First-principles data

W<sub>2</sub>MoN<sub>3</sub> (P-6m2), (11-20) slab, t<sub>film</sub> = 7.1 Å by PBEsol → density of electronic states g(E) within roughly 0.2 eV on either side of the Fermi level 0.588 states/eV per atom
SC16 gallium monoarsenide, (001) slab, t<sub>film</sub> = 6.9 Å by r2SCAN → conduction band minimum below the vacuum level 3.9 eV; vs expt.: GaAs (F-43m): electron affinity 4.07 eV (300 K)
D019 WIr<sub>3</sub>, substitutional lead impurity at the tungsten site, sublattice concentration 1/6 by r2SCAN → length of lattice vector a 5.535 Å, cell length c 4.435 Å, mean distance between the dopant and its 12 nearest neighbours 2.817 Å, atomic volume change ΔΩ/Ω<sub>0</sub> 1.841 %
Ni3Sn2Sb2 (Cm) by MACE-MPA-0 (machine-learned potential) → cell volume per atom 19 Å³/atom
BaH4P2O8 (Pccn), neutral H vacancy (site 2 of 2), 60-atom cell, from the pure elements by PBEsol (remark: doubtful: the cell isn't fully relaxed) → energy of formation 3.2 eV
CuAlSSe (Cc), (010) surface, 3.8 Å film by PET-OMat-S (machine-learned potential) → surface formation energy 0.3 J/m2
Sc<sub>3</sub>Ga, (10-10)-oriented slab, approximately 11 Å thick, with Ti on the outermost Sc sites by HSE12s (remark: doubtful) → E<sub>vac</sub> − E<sub>F</sub> 3.4 eV
URuB<sub>4</sub> (Cmmm) by LDA+SOC → density of electronic states g(E) within roughly 0.4 eV on either side of the Fermi level 0.878 states/eV per atom
K<sub>2</sub>NaAu<sub>3</sub>C<sub>6</sub> (C2/m) by PBEsol → heat of formation 0.3 eV per atom
Y<sub>3</sub>Fe<sub>2</sub>Co<sub>6</sub>Ni (C2/m), neutral yttrium vacancy defect (16-fold site), 36-site supercell, all Δμ = 0 relative to the elemental phases by PBEsol (remark: doubtful: it relaxed to a cell whose proportions differ from the given one's by over 8%) → energy of formation 2.5 eV
ZnSiO3 (R3m), (11-20) surface, 7.8 Å film by optPBE-vdW → conduction band minimum below the vacuum level 4.4 eV
Pd5CuSn2 (Pbam) by r2SCAN+D3(BJ)-ATM → density of electronic states g(E) within roughly 0.4 eV on either side of the Fermi level 0.351 states/eV per atom
ScHfIr2 (P4/mmm), Fe substituting for Ir, 1 in 16 by r2SCAN → density of electronic states g(E) within roughly 0.4 eV on either side of the Fermi level 0.437 states/eV per atom
Ca<sub>2</sub>MgO<sub>3</sub> (Immm), (001) slab, t<sub>film</sub> = 4.9 Å by HSE06 → calculated minimum direct band gap 2.533 eV
Rh6BSn4 (P63/mmc) by MS-B86bl → density of electronic states g(E) within roughly 0.4 eV on either side of the Fermi level 0.260 states/eV per atom
Ti2Se3 (P21/m), neutral Ti vacancy (site 2 of 2), 30-atom cell by r2SCAN → mean radial displacement of the defect's first coordination shell (positive outward) -0.009 Å, max. displacement of host atoms 0.093 Å
Mg<sub>4</sub>Al<sub>7</sub>Ge (C2), near configuration by r2SCAN → length of lattice vector a 5.933 Å, length of lattice vector b 24.64 Å, cell length c 5.894 Å, shortest Ge–Ge distance 2.966 Å
MgIrZn2 (Fmmm) by TM → calculated energy gap 0.0 eV
Mg<sub>4</sub>ZnSe<sub>5</sub> (R3m), (11-20) slab, t<sub>film</sub> = 6.2 Å by N12-SX → calculated energy gap 3.5 eV
CaMn<sub>2</sub>Bi<sub>2</sub> (P-3m1), neutral bismuth vacancy defect, supercell of 30 atoms by r2SCANh (remark: doubtful: the step to a band edge, which was taken from another method's bands, may not hold here) → calculated highest occupied to lowest unoccupied eigenvalue gap 0.000 eV
Ni<sub>8</sub>Sn<sub>2</sub>Sb (Immm), (001) slab, t<sub>film</sub> = 10.9 Å by PBEsol → E<sub>vac</sub> − E<sub>F</sub> 4.6 eV
Cu<sub>4</sub>ZnCdGe<sub>2</sub>S<sub>4</sub>Te<sub>4</sub> (P1) by MACE-MPA-0 (machine-learned potential) → G<sub>H</sub> 18.84 GPa, VRH-averaged elastic modulus E 50.23 GPa, max. Γ phonon freq. (computed cell) 296.4 cm^-1, VRH Poisson's ratio 0.333, polycrystalline longitudinal sound velocity 3.791 km/s, transverse wave speed c<sub>T</sub> in a polycrystalline solid 1.897 km/s
FrRuF<sub>6</sub> (R-3m), (11-20) slab, t<sub>film</sub> = 8.1 Å by HISS → net magnetic moment μ 0.4 μ_B/atom
CrRhAs (P-62m), (10-10) slab, t<sub>film</sub> = 5.5 Å by AM05 (remark: not the ground state) → E<sub>vac</sub> − E<sub>F</sub> 4.0 eV